First-principles data

V_O + H near the HfO$_{2}$/Ge(001) interface, 0.4 Å into amorphous HfO$_{2}$ from interface 1, the upper Ge(001) face against HfO$_{2}$ by HSE (remark: one site in one model; this method missed its lab check) => isotropic 73Ge hyperfine parameter at the most spin-polarized atom in charge state +2 -276.0 MHz
B on Si's site with added H near the interface of SiO2 on Si0.75Ge0.25(001) strained to Si, depth in Si$_{0.75}$Ge$_{0.25}$ = 3.5 Å, relative to interface 1 by HSE (remark: one site in one model; this method missed its lab check) => isotropic 73Ge hyperfine parameter at the most spin-polarized atom in charge state -1 -175.8 MHz
interstitial O near the interface of HfO2/SiO2 on Si0.5Ge0.5(001) strained to Si, 0.1 Å into the amorphous SiO2 from interface 1, the upper (001) face of Si0.5Ge0.5 against SiO2, bonded to 2 Si at charge 0, bonded to 2 Si at charge -2 by HSE (remark: one site in one model; the defect moves or rebonds away from this site; this method missed its lab check) => isotropic 73Ge hyperfine parameter at the most spin-polarized atom in charge state -1 -88.2 MHz
interstitial H near the interface of SiO2 on Ge(001), 2.4 Å into the amorphous SiO2 from interface 2, bonded to 1 O at charge +1, bonded to 1 H at charge -1 by HSE (remark: one site in one model; the defect moves or rebonds away from this site; this method missed its lab check) => isotropic 73Ge hyperfine parameter at the most spin-polarized atom in charge state 0 -200.1 MHz